Computed values

According to DFT (r2SCAN), Ru: the Ru(0001) surface with 1 O and 2 H added, structure 8c3b46 has an energy relative to the starting structure of -1.12 eV. According to r²SCAN+rVV10, rhombohedral NaN3 has a calculated minimum direct band gap of 4.86 eV. At the hybrid DFT (HSE06) level, hexagonal La2O3 [P-3m1] shows a calculated band gap E_g of 5.29 eV. Measurements on it find a band gap of 6.0 eV (approximate). At the r²SCAN+D4 level, bismuth aluminum oxide (BiAl3O6) [P-3] shows a density of 5.62 g cm⁻³ and a formation energy ΔE_cp relative to the most competing phases of 73 meV per atom. According to hybrid DFT (HSE06), cubic CsSrBr3 [Pm-3m] has a calculated minimum direct band gap of 5.61 eV. At the r²SCAN level, Bi in Si(001) (strain +2%, Δμ_Br = −0.5 eV) shows a γ_surf of 0.814 J/m2, a clearing chemical potential of -1.11 eV, an average surface stress f of 0.0902 N/m, a distance in chemical potential to a phase boundary of 0.58 eV and a segregation energy E_seg of -2.06 eV. According to DFT (PBE), the (110) surface of NiS [F-43m] (no spin) (remark: perhaps lowered by a distortion) has a surface energy γ of 0.31 J/m2. At the DFT (r2SCAN) level, the (110) facet of actinium copper silicide (AcCuSi) [I4_1md] shows a surface energy γ of 1.04 J/m2. At the r²SCAN+rVV10 level, barium copper telluride (BaCu2Te2) [I4/mmm] shows a lowest antisite pair formation energy of 1.94 eV. At the PBEsol level, SiC: 4H-SiC with 3 C added and 1 Si removed, structure 03d1a6 shows an energy relative to the starting structure of -2.81 eV. At the LDA level, ⅔ H + ⅓ OH on diamond (111) at +1.2% strain (remark: counted from the hydrogen-terminated face) shows a surface stress change of -0.133 N/m. At the DFT (r2SCAN) level, CaZn25OS25 [R3] shows an E_f of -1.04 eV atom⁻¹. According to DFT (r2SCAN), ZrNbSnSb [P21] has a calculated band gap E_g of 0.00 eV. At the r²SCAN+rVV10 level, lanthanum protactinium oxide (LaPaO4) [P4/mmm] shows an E_f of -4.00 eV atom⁻¹. At the DFT (r2SCAN) level, K2VO2(PO4) [P2_12_12] shows a density of 2.72 g cm⁻³, a formation energy ΔE_cp relative to the most competing phases of 18 meV per atom and a cohesive energy of 5.18 eV atom⁻¹. At the DFT (PBE) level, the (0001) surface of Th5Sn3 [P63/mcm] (another cut) shows a surface energy γ of 1.10 J/m2. According to DFT (PBEsol), AcAl11GeO17N2 [Cmc21] has a total magnetic moment per atom of 0.00 μB per atom. According to DFT (PBE), gamma′-TaCo3 has a calculated band gap E_g of 0.00 eV. At the hybrid DFT (HSE06) level, Rb2MgSiTe4 [I-42m] shows a calculated band gap E_g of 2.24 eV. At the DFT (r2SCAN) level, Ra2Pt2SiP [P21] shows a mean atomic volume of 25.2 Å³ per atom. At the PBEsol, harmonic level, rock-salt ThS shows a softest optical mode frequency at q = 0 in GGA-PBEsol (negative if unstable) of 293 cm^-1, a highest Γ-point phonon frequency without LO-TO splitting (PBEsol) of 293 cm^-1, a lowest phonon frequency at cell-doubling q-points (PBEsol, negative if imaginary) of 71 cm^-1, a most negative phonon frequency (PBEsol, 0 if no imaginary modes) of 0 cm^-1, a maximum phonon frequency (PBEsol) of 318 cm^-1 and an average phonon frequency (PBEsol) of 194 cm^-1. According to r²SCAN+U fit to orders, cubic perovskite SrMnO3 (transition: Néel) has a Curie-Weiss temperature from energy mapping of -336 K, a spin-wave bandwidth from exchange constants fitted to magnetic orderings of 40 meV and a magnon velocity from energy mapping of 13.1 km s⁻¹. At the r²SCAN+rVV10 level, barium gold hydride (BaAuH) [P6_3/mmc] shows an E_f of -0.57 eV atom⁻¹. According to r²SCAN+rVV10, the (100) facet of Ba3MgS3Cl2 [Pnma] has a surface energy γ of 0.52 J/m2. At the DFT (PBEsol) level, cobalt ruthenium phosphide (CoRuP) [Pnma] shows a density of 9.38 g cm⁻³ and a DOS(E_F) of 1.12 per eV per atom. At the r²SCAN+rVV10 level, the (101) facet of lanthanum chromium selenide (LaCrSe3) [Pnma] (remark: may be polar) shows a surface energy γ of 1.02 J/m2. At the DFT (PBE) level, rock-salt HgTe [Fm-3m] shows an E_f of -0.02 eV atom⁻¹. When HgTe (F-43m) is measured, the formation enthalpy is -7.6 kcal/mol (298 K). According to r²SCAN+rVV10, ThPd2GeSi [I4mm] has an E_f of -0.92 eV atom⁻¹. According to learned potential, on a structure that it relaxed and DFT didn't, the (100) surface of LaIr2As2 [P4/nmm] has a N adsorption energy from a machine-learned potential (geometry optimized with that potential, not DFT) of -0.16 eV, an O adsorption energy from a machine-learned potential (geometry optimized with that potential, not DFT) of -0.90 eV and an E_ads(N) − E_ads(O) from an MLIP (MLIP-relaxed structure, no DFT relaxation) of 0.73 eV. According to r²SCAN+rVV10, sodium yttrium chloride (Na3YCl6) [C2] has a calculated minimum direct band gap of 5.60 eV. According to DFT (r2SCAN), the (001) surface of Ti2Ir3Au [P4/nmm] has a WF of 5.22 eV. At the DFT (r2SCAN) level, KBa3SbO6 [R-3c] shows a calculated band gap E_g of 3.44 eV.